rev-vdW-DF2 gives the reaction CoH(PF3)2* → CoH(PF3)* + PF3* on Co/Si-terminated CoSi(100) a breaking Co-P bond distance at the TS of 2.20 angstrom, a magnitude of the imaginary frequency at the transition state in the rigid-slab approximation of 45 cm-1, a total net Bader charge of the adsorbed species in the TS geometry of -0.66 e and a ZPVE correction to the forward barrier height of -0.02 eV.
rev-vdW-DF2 predicts that the surface reaction CoH(PF3)3_ads → CoH(PF3)2_ads + PF3_ads on CoSi2(111), Si termination has a breaking Co-P bond distance at the TS of 3.10 angstrom, a magnitude of the imaginary frequency at the transition state in the rigid-slab approximation of 57 cm-1, a total net Bader charge of the adsorbed species in the TS geometry of -0.43 e and a ZPVE correction to the forward barrier height of -0.04 eV.